DFT results

* PbGeI4 (#12), free-standing 2D crystal, number of layers: 1: DFT (r2SCAN) E_vac − E_CBM 3.73 eV
* CsSnF2Br (Cm), (010) surface, 7.1 Å film: BEEF-vdW E_vac − E_CBM 2.56 eV
* LaAgGa2Al (I-4m2): DFT (PBEsol) average volume per atom 19.9 A^3/atom
* In8P4As3Sb (#156), neutral In on the As site (site 1 of 3), 48-site supercell, all Δμ = 0 relative to the elemental phases: DFT (PBEsol) (remark: doubtful) E_form 2.00 eV